Simulation summary

[MACE-MPA-0 (machine-learned potential)] N2 Sc1 Zr1 [P4/mmm]: energy relative to the composition-weighted average of ScN and ZrN in their Fm-3m forms = -43.46 meV/atom